When VZn2Al8 (C2/m) is calculated with DFT-r2SCAN, the V 3d orbital occupancy per atom is 4.1, the occupied V 3d band centre relative to EF is -1.65 eV, the Zn 3d orbital occupancy per atom is 9.9, the occupied Zn 3d band centre relative to EF is -7.93 eV, the Al 3p orbital occupancy per atom is 2.3 and the occupied Al 3p band centre relative to EF is -4.30 eV.
We ran DFT-r2SCAN on ThNi2B2C (I4/mmm) and found that its B 2p orbital occupancy per atom is 2.5, its occupied B 2p band centre relative to EF is -4.64 eV, its C 2p orbital occupancy per atom is 3.2 and its occupied C 2p band centre relative to EF is -4.93 eV.